Simulation summary

[r²SCAN with HSE06 band edges] hafnium zirconate (HfZrO4) (space group P-1), substitutional Ce impurity at the Hf site (CeHf), ordered phase of the alloy (remark: not checked against measurements): zero-phonon transition energy for hole capture by the q = -1 defect = 3.74 eV, Franck-Condon shift d_FC for capture of a hole by a center of charge -1 = 0.90 eV, mean energy of the phonons coupled to hole capture by a centre of charge -1 = 77 meV, lower-bound Huang-Rhys factor for capture of a hole by the defect with charge -1 = 11.6, crossing-point barrier for nonradiative multiphonon hole capture by the center in charge state -1 = 2.27 eV, emission bandwidth at 300 K for hole capture by a center of charge -1 = 0.65 eV
[r²SCAN+rVV10 on r²SCAN geometries] molybdenum (Mo) (space group Im-3m), cleavage fracture on a (100) plane decorated with Bi_Mo substitutional defects, 2.52 Bi atoms/nm² (1 per 4 primitive surface cells), charge-neutral supercell, cleaved between atomic layers 1.58 Å apart (remark: the same calculation in r2SCAN missed its lab check; r2SCAN probably overstates the clean faces' magnetism): E_seg per Bi atom (bulk → relaxed cleavage surface, negative values weaken cohesion) = -4.49 eV, relative change in relaxed work of separation with respect to the pure crystal = -24.2 %
[DD-PBE0 on HSE06 geometries] monoclinic hafnium dioxide, W–Sc defect pair (WHf–ScHf), charge 0, spin 1/2, about C1 symmetry, nucleus: W with 7 O at 1.90 to 2.22 Å, part of the defect and with the most spin (remark: transition-metal guests' couplings missed their lab check; much of the isotropic part may be the PAW potential's error; the PAW potential made test molecules' isotropic parts too large; the orbital term is left out, and may be large; the isotropic part lacks core polarization): isotropic component of the ¹⁸³W hyperfine interaction = -193 MHz
[DD-r²SCAN] zircon-type hafnium orthosilicate, H–Al defect pair (H_i–Al_Si), lowest-energy configuration for each charge state (remark: not checked against measurements): lowest eigenvalue of the elastic dipole tensor in charge state 0 (positive for lattice expansion) = 4.3 eV, middle principal value of the elastic dipole tensor P_ij at q = 0 (positive = expands the crystal) = 9.7 eV, highest principal component of the elastic dipole tensor, P_max (charge state 0, positive for expansion of the host) = 13.3 eV